Simulation summary

1. tetragonal SrTiO3 (space group I4/mcm), Co on Ti's site, charge +1, spin 1, about C1 symmetry, nucleus: Sr with 12 O at 2.66 to 2.87 Å, 3.33 Å from the atom with the most spin, mean of 3 alike: r2SCAN on HSE06 geometries (remark: a lower, rearranged state exists; some of the distortion may be the host's own; the isotropic part lacks core polarization) isotropic hyperfine interaction constant A_iso for ⁸⁷Sr -1.27 MHz, ⁸⁷Sr anisotropic hyperfine coupling b (A∥ = a + 2b) -0.29 MHz
2. β-gallia (space group C2/m, no. 12), point defect Sr(Ga), charge 0, spin 1/2, on the Ga site with 6 O at a mean 2.00 Å, about C1 symmetry, nucleus: Sr with 7 O at 2.25 to 2.95 Å, part of the defect, 2.39 Å from the atom with the most spin: r2SCAN on HSE06 geometries (remark: a lower, rearranged state exists; the isotropic part lacks core polarization) isotropic hyperfine interaction constant A_iso for ⁸⁷Sr -3.74 MHz, ⁸⁷Sr anisotropic hyperfine coupling b (A∥ = a + 2b) -5.39 MHz
3. A-lanthanum(III) oxide, Sr(La)-Al(La) complex, charge 0, spin 1/2, about C1 symmetry, nucleus: Sr with 6 O at 2.39 to 2.81 Å, part of the defect, 5.46 Å from the atom with the most spin: PBEsol on HSE06 geometries (remark: a lower, rearranged state exists; the isotropic part lacks core polarization) isotropic hyperfine interaction constant A_iso for ⁸⁷Sr 0.59 MHz, ⁸⁷Sr anisotropic hyperfine coupling b (A∥ = a + 2b) -0.08 MHz